Computed values

According to DD-RSH-CAM, Ti2P2O9 (space group P21/c) (-1.6% uniaxial strain along [010]) has a calculated smallest direct gap of 7.478 eV.
According to DD-RSH-CAM, C2H2N4O12 (space group P21/c) has a calculated band gap of 9.41 eV.
At the r²SCAN+SOC level, V4W (space group I4/m) shows a volume of 13.8 Å³ per atom.
At the PET-OMAD-S (machine-learned potential) level, wurtz-stannite Ag2CdS4Si shows a bulk modulus of 63 GPa.
At the hybrid DFT (HSE06) level, perovskite O3SrV shows a calculated band gap of 0.00 eV.
At the hybrid DFT (HSE06) level, AsSc4SnTe2 (space group P2/m) shows a calculated band gap of 0.00 eV.
According to MACE-MPA-0 (machine-learned potential), Ge2NiPdPt2 (space group P3m1) (+1.5% uniaxial strain along [1-100]) has a volume of 15.3 Å³ per atom.
According to TM, Mn5Ta4V (space group P4/mmm) (+2% biaxial strain in the (001) plane) has a density of states within about 0.2 eV of the Fermi level of 0.304 states/eV per atom.
At the DFT (r2SCAN) level, Mg3Nb2O8 (space group C2/m) shows a formation energy of -3.01 eV per atom.
At the DFT (r2SCAN) level, Pt3Se6Te2V (space group P3m1) (+2% uniaxial strain along [11-20]) shows a net magnetic moment of 0.13 μB per atom.
According to PBEsol+D3(BJ), ordered Zn0.5Hg0.5Se (space group P-4m2) has a formation energy of -0.32 eV per atom.
At the MACE-MPA-0 (machine-learned potential) level, Al2W (space group I4/mmm) shows a volume of 15.0 Å³ per atom.
At the DFT (r2SCAN) level, K2PdS2 (space group Cmc21) shows a calculated smallest direct gap of 1.758 eV.
At the rVV10 level, C4H10Br2CuN10 (space group P-1) shows a formation energy of -0.07 eV per atom.
At the MS2 level, AlLaPbS4 (space group P21/m) (remark: doubtful: it includes the strain energy of another functional's geometry) shows a formation energy of -1.40 eV per atom.
At the BLYP level, monoclinic O49W18 (+1.5% biaxial strain in the (001) plane, other dimensions held) shows a density of states within about 0.4 eV of the Fermi level of 0.191 states/eV per atom.